americium oxychloride [P4/nmm], bromine substituting for chlorine, 1/8 substitution | GGA-PBEsol (remark: doubtful) | near-Fermi-level density of states (DOS, window half-width ≈ 0.4 eV): 1.405 states/eV per atom | spin polarization near the Fermi level: 100 %
Ti4GeC2Bi(11-20) surface [P-6m2], thickness t = 6.3 Å | HSE | work function φ: 3.49 eV